| compound | symmetry | system | functional | remark | result |
|---|---|---|---|---|---|
| MoS$_{2}$ | P$\bar{6}$m2 | - | DFT-LDA | doubtful | extinction coefficient at 589 nm 0.641 |
| CuSnAgIn | Pmm2 | - | GGA-PBEsol | - | extinction coefficient at 589 nm 5.150; extinction coefficient at 193 nm 1.809 |
| ordered Mg$_{1.5}$Hg$_{0.5}$Ag | P4/mmm | - | r2SCAN meta-GGA | doubtful | extinction coefficient at 589 nm 5.189 |
| YLuN$_{2}$ | P$\bar{3}$m1 | at 16 GPa | GGA-PBEsol | doubtful | extinction coefficient at 589 nm 1.185 |